Q: What does r2SCAN give for Pt4AgBi [F-43m]?
A: The imaginary part of the dielectric constant due to interband transitions at 0.5 eV is 72, the imaginary part of the dielectric constant due to interband transitions at 0.75 eV is 39, the imaginary part of the dielectric constant due to interband transitions at 1 eV is 40, the imaginary part of the dielectric constant due to interband transitions at 1.25 eV is 47, the imaginary part of the dielectric constant due to interband transitions at 1.5 eV is 31 and the imaginary part of the dielectric constant due to interband transitions at 2 eV is 26.

Task: estimate the r2SCAN result for LaNi3Cu9 [C2/m, no. 12].
Answer: imaginary part of the dielectric constant due to interband transitions at 3 eV 12 and imaginary part of the dielectric constant due to interband transitions at 5 eV 6.1

Task: estimate the r2SCAN result for La6RuPdPt2 [R3, no. 146].
Answer: imaginary part of the dielectric constant due to interband transitions at 3 eV 11 and imaginary part of the dielectric constant due to interband transitions at 5 eV 6.7

Q: What does r2SCAN give for Y3Rh2Ge3 [Cmcm, no. 63]?
A: The imaginary part of the dielectric constant due to interband transitions at 0.5 eV is 41, the imaginary part of the dielectric constant due to interband transitions at 0.75 eV is 32, the imaginary part of the dielectric constant due to interband transitions at 1 eV is 24, the imaginary part of the dielectric constant due to interband transitions at 1.25 eV is 23, the imaginary part of the dielectric constant due to interband transitions at 1.5 eV is 20 and the imaginary part of the dielectric constant due to interband transitions at 2 eV is 14.